DFT results

| Compound | Case | Method | Sn-Cl distance (center to ligand) [Å] | Sn-S distance [Å] | Smallest Cl-Sn-Cl angle [degrees] | Largest Cl-Sn-Cl angle [degrees] | Smallest Cl-Sn-S angle [degrees] | Largest Cl-Sn-S angle [degrees] |
|---|---|---|---|---|---|---|---|---|
| gaseous SnCl4(SMe2) | name: tetrachloro(dimethyl sulfide)tin | ωB97X-D3(BJ) | 2.317 | 2.685 | 97 | 121 | 81 | 176 |